DFT results

compound, symmetry, system, method, remark, CBM effective mass [m_e], measured
BiAlO3, #160, -, WC, -, 1.32, -
Cd2SSe, #24, +2% biaxial (001) strain at constant perpendicular cell length, DFT-r2SCAN, -, 0.11, -
Pb2STe, #25, +3% (100) biaxial strain, GLLB-SC, -, 0.17, -
La2YLuO6, #6, -, DFT-PBE, -, 1.42, -
CuBiSbCl, R3m, at 1 GPa, DFT-PBE, -, 0.28, -
Th2N2BrCl, P21/m, -3% biaxial strain in the (001) plane, DFT-PBEsol, -, 0.59, -
Al5P2As3, #160, -0.5% (0001) biaxial strain, PBE+D3(BJ), -, 0.34, -
ScGa2AlO6, #146, -, WC, -, 0.37, -
Cs2Ni3P2I2, #42, at 2 gigapascals, DFT (LDA), -, 0.69, -
Li2InGaO4, C2/m, -, vdW-DF, -, 0.37, -
PbBr2, #136, -0.5% (001) biaxial strain, DFT-PBE, doubtful, 0.48, -
PbTaAsO6, #149, -, DFT-r2SCAN, -, 0.62, -
SnO2, P42/nmc, -, LDA+U, -, 0.15, "SnO2 (rutile, P42/mnm): electron mass = 0.24 m_e"
SrBaHf2O6, #225, -, DFT-PBE, -, 0.46, -
Zn2SSe, #115, +0.75% (110) biaxial strain, GLLB-SC, -, 0.15, -
HfGeO4, #115, -, revPBE, -, 0.26, -
MgPb4Se3Te2, #8, +1.5% shear deformation between [100] and [010], DFT-PBE, -, 0.20, -
SnSiO4, #14, +2% axial strain in the [100] direction, DFT-PBEsol, -, 0.28, -
ZrSi6C7, #119, -, DFT-PBE, -, 1.51, -
MgGe3Zn2O6, #156, -, DFT-r2SCAN, -, 0.43, -
Sr2HfTiO6, #25, -, DFT-r2SCAN, -, 1.35, -
ZrPtS2Se2, Pm, -, PBE+D3(BJ), -, 0.51, -
Zn3S2Se, #156, +4.5% biaxial (0001) strain at constant perpendicular cell length, DFT-PBE, -, 0.12, -
LaLuY2O6, #6, -3% axial strain in the [010] direction, WC, -, 0.92, -
GeSiO4, #150, -0.8% (0001) biaxial strain, DFT-r2SCAN, -, 0.57, -
HfTiO4, P4/nbm, -0.8% biaxial strain in the (001) plane, DFT-PBEsol, doubtful, 1.50, -
As2Se5, #43, -, DFT-PBEsol, -, 0.54, -
Mg4Se3Te, #156, -, DFT-r2SCAN, -, 0.22, -
NaLaTi2O6, #25, at 5 gigapascals, DFT-r2SCAN, doubtful, 0.62, -
SrPbZr2O6, #25, -, DFT-PBEsol, doubtful, 1.29, -
GaAl3N4, P-43m, +1.6% biaxial strain in the (001) plane, DFT-r2SCAN, -, 0.45, -
HgZn3S3Se, #156, -, DFT-PBEsol, -, 0.11, -